Calculated properties

According to PBEsol, trigonal Al₂CF₂ [P3̄m1] has a theoretical electronic band gap of 0.94 eV.
At the HSE06 level, tetragonal CdLiKTe₂ [I4̄m2] (keeping the KLiMgTe₂ lattice) shows a theoretical electronic band gap of 2.20 eV.
According to PBEsol+U, rhombohedral SmKSe₂ [R3̄m] (at 0.5 GPa) has a theoretical electronic band gap of 0.00 eV.
At the HISS+SOC level, Ni2Ag2SnSb [P4mm] shows a theoretical electronic band gap of 0.00 eV.
According to r2SCAN, monoclinic CdZn₅MgTe₇ [Cm] has a theoretical electronic band gap of 1.77 eV.
According to HSE06, In3Ga2AlP2As4 [P1] has a theoretical electronic band gap of 1.41 eV.
At the HSE06 level, monoclinic GaAl₂Zn₆V₃ [C2/m] (-2.25% (001) biaxial strain, out-of-plane dimension fixed) shows a theoretical electronic band gap of 0.00 eV.
According to PBEsol, HfSeH2 [Pmn21] has a theoretical electronic band gap of 0.00 eV.
At the HSE06 level, orthorhombic V₂Rb₂Br₅Cl [Amm2] (remark: not the ground state) shows a theoretical electronic band gap of 3.32 eV.
According to optB88-vdW, Cu2HgGeSe3Te [Cm] has a theoretical electronic band gap of 0.00 eV.
According to HSE06, GaAs [P42/mnm] has a theoretical electronic band gap of 1.37 eV. Measurements on GaAs (phase not stated) find a band gap of 1.43 eV (low-temperature grown).
At the PBEsol level, tetragonal Pt₄MoW [P4/mmm] (+0.8% [001] uniaxial strain) shows a theoretical electronic band gap of 0.00 eV.